DFT results

compound & symmetry & case & theory & result \\
\hline
YScSe$_{2}$O$_{6}$F$_{2}$ & #6 & -0.8% biaxial strain in the (010) plane & HSE06 hybrid DFT & calculated band gap 5.14 eV \\
Ba$_{2}$SrAl$_{2}$SnS$_{9}$ & #164 & - & r2SCAN meta-GGA & density 4.006 g/cm³; mean distance to the nearest neighbour 2.595 Å; lattice constant a 6.855 Å; lattice constant c 8.386 Å; mean distance from the S site to its 2 nearest neighbours 2.424 Å \\
Ti$_{4}$MoPt$_{3}$ & #123 & - & DFT-LDA & density of states within about 0.2 eV of the Fermi level 1.110 states/eV per atom \\
Fe$_{14}$CoGa & #65 & - & optPBE-vdW & net magnetic moment 2.06 μB per atom \\